DFT results

Calculations on a primary O recoil in ZnGaInO4 (layered, Ga/Zn-ordered structure, axes b < a < c, bonded to 3 In and 1 Zn, 182-atom cell at 0 K, kicked along [-0.12 -1 0.98], 48° from pointing at a bonded neighbour, on a line that passes 0.6 Å from the Ga atom 4.5 Å ahead, one trajectory after a recoil of 15.7 eV) with r2SCAN molecular dynamics (remark: may be off, as a trajectory didn't conserve energy well) yield a ΔE_pot at 28.19 fs (relative to the pristine crystal) of 9.43 eV, a ΔE_pot at 41.06 fs (relative to the pristine crystal) of 11.82 eV, a ΔE_pot at 62.84 fs (relative to the pristine crystal) of 11.49 eV, a ΔE_pot at 93.63 fs (relative to the pristine crystal) of 10.85 eV, a ΔE_pot at 138.73 fs (relative to the pristine crystal) of 10.91 eV and a ΔE_pot at 209.39 fs (relative to the pristine crystal) of 9.91 eV.